formula & system & theory & remark & result \\
\hline
a-InGaZnO (In:Ga:Zn = 1:3:2) & In atom (bonded to 6 O at 2.10 to 2.52 Å), defect-free, melt-quenched sample 8 & LAK on r2SCAN geometries & such values missed their lab check, which had only other elements; a learned potential made the glass & C_Q(¹¹⁵In) -297 MHz \\
a-InGaZnO (In:Ga:Zn = 10:1:1) & In atom (bonded to 6 O at 2.11 to 2.52 Å), defect-free, melt-quenched sample 5 & LAK on r2SCAN geometries & such values missed their lab check, which had only other elements; a learned potential made the glass & C_Q(¹¹⁵In) 193 MHz \\
indium zinc oxide (amorphous, 1 In per 1 Zn) & In atom (bonded to 5 O; 3.43 Å from the defect) at interstitial H (charge +1; as a hydroxyl; nearest metals Zn at 2.5 Å, Zn at 2.5 Å, In at 2.7 Å, In at 3.0 Å and In at 3.0 Å) & DFT-r2SCAN & such values missed their lab check, which had only other elements; a learned potential made the glass & C_Q(¹¹⁵In) -127 MHz; EFG asymmetry parameter η 0.19 \\
a-InGaZnO (In:Ga:Zn = 3:1:2) & In atom (bonded to 6 O; 3.84 Å from the defect) at an O vacancy with one H 4.0 Å away (charge -1; as H on metal; the missing O was bonded to 2 In and 2 Zn; the metals nearest to the vacant site are In at 1.3 Å, In at 1.7 Å, In at 2.8 Å, Zn at 3.8 Å and Ga at 3.8 Å) & HSE06 on r2SCAN geometries & such values missed their lab check, which had only other elements; a learned potential made the glass; metals trap two of the electrons, and in HSE06 such forms are almost never as stable as charge +1 & C_Q(¹¹⁵In) -170 MHz \\
a-InGaZnO (In:Ga:Zn = 3:2:1) & In atom (bonded to 6 O at 2.12 to 2.30 Å), defect-free, melt-quenched sample 7 & r2SCAN with semicore states & such values missed their lab check, which had only other elements; a learned potential made the glass & C_Q(¹¹⁵In) 173 MHz \\
amorphous InGaZnO4 with a low mass density of 4.75 g cm⁻³ & In atom (with a share of the trapped electrons; neighbours O at 2.11, 2.15, 2.15 and 2.17 Å; nearest metal Ga at 3.03 Å; 2.01 Å from the defect) at an O vacancy (charge 0; the missing O was bonded to 2 In and 1 Ga; nearest metals Ga at 1.4 Å, In at 2.0 Å, In at 2.0 Å, Ga at 3.1 Å and Zn at 3.1 Å) & LAK on r2SCAN geometries & such values missed their lab check, which had only other elements; a learned potential made the glass & C_Q(¹¹⁵In) 255 MHz; EFG asymmetry parameter η 0.29 \\
indium gallium oxide (amorphous, 2 In per 1 Ga) & In atom (bonded to 5 O at 2.05 to 2.23 Å), defect-free, melt-quenched sample 3 & LAK on r2SCAN geometries & such values missed their lab check, which had only other elements; a learned potential made the glass & C_Q(¹¹⁵In) 102 MHz \\
a-InGaZnO (In:Ga:Zn = 4:1:1) & In atom (bonded to 6 O; 2.66 Å from the defect) at an O vacancy holding one H (charge -1; as H on metal; the missing O was bonded to 4 In; nearest metals In at 1.6 Å, In at 2.0 Å, In at 2.3 Å, In at 2.7 Å and In at 3.8 Å) & LAK on r2SCAN geometries & such values missed their lab check, which had only other elements; a learned potential made the glass; it may ionize in a larger cell; metals trap two of the electrons, and in HSE06 such forms are almost never as stable as charge +1 & C_Q(¹¹⁵In) -170 MHz \\
a-In2O3 & In atom (bonded to 5 O; 3.43 Å from the defect) at an O vacancy (charge 0; the missing O was bonded to 4 In; nearest metals In at 2.0 Å, In at 2.2 Å, In at 2.5 Å, In at 2.5 Å and In at 3.4 Å) & HSE06 on r2SCAN geometries & such values missed their lab check, which had only other elements; a learned potential made the glass; it may ionize in a larger cell & C_Q(¹¹⁵In) 275 MHz \\
a-InGaZnO (In:Ga:Zn = 3:1:1) & In atom (bonded to 6 O at 2.10 to 2.28 Å), defect-free, melt-quenched sample 7 & r2SCAN with semicore states & such values missed their lab check, which had only other elements; a learned potential made the glass & C_Q(¹¹⁵In) 203 MHz \\
indium gallium oxide (amorphous, 1 In per 1 Ga) & In atom (with a share of the trapped electrons; neighbours O at 2.11, 2.15, 2.15, 2.26 and 2.47 Å; nearest metal Ga at 3.06 Å; 2.13 Å from the defect) at an O vacancy (charge 0; the missing O was bonded to 3 In and 1 Ga; nearest metals Ga at 1.6 Å, In at 2.1 Å, In at 2.3 Å, In at 2.6 Å and In at 3.2 Å) & LAK on r2SCAN geometries & such values missed their lab check, which had only other elements; a learned potential made the glass & C_Q(¹¹⁵In) 172 MHz; EFG asymmetry parameter η 0.68 \\
amorphous In-Ga-Zn oxide (In:Ga:Zn = 1:1:2) & In atom (bonded to 5 O at 2.10 to 2.16 Å), defect-free, quenched sample 7 & LAK on r2SCAN geometries & such values missed their lab check, which had only other elements; a learned potential made the glass & C_Q(¹¹⁵In) 191 MHz \\
a-InGaZnO (In:Ga:Zn = 1:1:4) & In atom (with a share of the trapped electrons; neighbours O at 2.05, 2.13, 2.18 and 2.19 Å; nearest metal Zn at 2.84 Å; 6.68 Å from the defect) at interstitial H (charge -1; as a hydroxyl; nearest metals Zn at 2.5 Å, Zn at 2.5 Å, Zn at 2.5 Å, Zn at 2.8 Å and Ga at 3.2 Å) & LAK on r2SCAN geometries & such values missed their lab check, which had only other elements; a learned potential made the glass; it may ionize in a larger cell; metals trap two of the electrons, and in HSE06 such forms are almost never as stable as charge +1 & C_Q(¹¹⁵In) 191 MHz; EFG asymmetry parameter η 0.36 \\
a-InGaZnO (In:Ga:Zn = 2:3:1) & In atom (bonded to 6 O; 2.98 Å from the defect) at interstitial H (charge +1; as a hydroxyl; nearest metals Zn at 2.3 Å, Zn at 2.4 Å, Ga at 2.4 Å, Ga at 2.5 Å and In at 3.0 Å) & HSE06 on r2SCAN geometries & such values missed their lab check, which had only other elements; a learned potential made the glass & C_Q(¹¹⁵In) 229 MHz \\
amorphous In-Ga oxide (In:Ga = 1:2) & In atom (bonded to 6 O; to 5 O without the defect; 2.52 Å from the defect) at interstitial H (charge -1; as a hydroxyl; nearest metals In at 2.5 Å, In at 2.5 Å, Ga at 2.5 Å, Ga at 2.6 Å and In at 2.6 Å) & HSE06 on r2SCAN geometries & such values missed their lab check, which had only other elements; a learned potential made the glass; metals trap two of the electrons, and in HSE06 such forms are almost never as stable as charge +1; the sign means little, as η is near 1 & C_Q(¹¹⁵In) 182 MHz \\
indium zinc oxide (amorphous, 2 In per 1 Zn) & In atom (bonded to 6 O; 3.50 Å from the defect) at an O vacancy holding two H (charge 0; as two H on metals; the missing O was bonded to 4 In; nearest metals In at 1.9 Å, In at 2.1 Å, In at 2.4 Å, In at 2.6 Å and In at 3.4 Å) & DFT-r2SCAN & such values missed their lab check, which had only other elements; a learned potential made the glass; the sign means little, as η is near 1 & C_Q(¹¹⁵In) 263 MHz; EFG asymmetry parameter η 0.94 \\
amorphous In-Ga-Zn oxide (In:Ga:Zn = 2:1:3) & In atom (bonded to 4 O; to 6 O without the defect; 2.64 Å from the defect) at an O vacancy (charge +2; the missing O was bonded to 3 In and 1 Zn; nearest metals Zn at 2.1 Å, In at 2.2 Å, In at 2.4 Å, In at 2.6 Å and In at 3.5 Å) & DFT-r2SCAN & such values missed their lab check, which had only other elements; a learned potential made the glass; includes a lasting rearrangement of the glass & C_Q(¹¹⁵In) -127 MHz; EFG asymmetry parameter η 0.58 \\
indium zinc oxide (amorphous, 5 In per 1 Zn) & In atom (bonded to 5 O; to 6 O without the defect; 2.26 Å from the defect) at an O vacancy (charge +2; the missing O was bonded to 3 In and 1 Zn; nearest metals Zn at 1.3 Å, In at 2.3 Å, In at 2.4 Å, In at 2.9 Å and Zn at 3.2 Å) & LAK on r2SCAN geometries & such values missed their lab check, which had only other elements; a learned potential made the glass; includes a lasting rearrangement of the glass & C_Q(¹¹⁵In) 193 MHz \\
amorphous In-Ga-Zn oxide (In:Ga:Zn = 5:1:3) & In atom (bonded to 6 O; 3.84 Å from the defect) at an O vacancy (charge 0; the missing O was bonded to 3 In and 1 Zn; nearest metals Zn at 1.7 Å, In at 2.0 Å, In at 2.2 Å, In at 2.8 Å and Zn at 3.0 Å) & DFT-r2SCAN & such values missed their lab check, which had only other elements; a learned potential made the glass; it may ionize in a larger cell & C_Q(¹¹⁵In) -198 MHz; EFG asymmetry parameter η 0.64 \\
a-InGaZnO (In:Ga:Zn = 1:2:1) & In atom (bonded to 5 O; 3.28 Å from the defect) at an O vacancy (charge 0; the missing O was bonded to 2 In, 1 Ga and 1 Zn; nearest metals Zn at 1.7 Å, In at 2.1 Å, In at 2.1 Å, Ga at 2.5 Å and In at 3.3 Å) & DFT-r2SCAN & such values missed their lab check, which had only other elements; a learned potential made the glass & C_Q(¹¹⁵In) -110 MHz; EFG asymmetry parameter η 0.48 \\
indium zinc oxide (amorphous, 1 In per 3 Zn) & In atom (with a share of the trapped electrons; neighbours O at 2.12, 2.17, 2.25 and 2.30 Å; nearest metal In at 2.85 Å; 4.11 Å from the defect) at interstitial H (charge -1; as a hydroxyl; nearest metals Zn at 2.5 Å, In at 2.5 Å, Zn at 2.6 Å, In at 2.7 Å and Zn at 2.7 Å) & LAK on r2SCAN geometries & such values missed their lab check, which had only other elements; a learned potential made the glass; it may ionize in a larger cell; metals trap two of the electrons, and in HSE06 such forms are almost never as stable as charge +1; the sign means little, as η is near 1 & C_Q(¹¹⁵In) 243 MHz; EFG asymmetry parameter η 0.93 \\
a-InGaZnO (In:Ga:Zn = 5:1:6) & In atom (bonded to 5 O; 2.55 Å from the defect) at interstitial H (charge +1; as a hydroxyl; nearest metals Zn at 2.4 Å, In at 2.5 Å, In at 2.6 Å, In at 2.7 Å and In at 3.0 Å) & HSE06 on r2SCAN geometries & such values missed their lab check, which had only other elements; a learned potential made the glass; the structure isn't a minimum in HSE06 & C_Q(¹¹⁵In) -218 MHz \\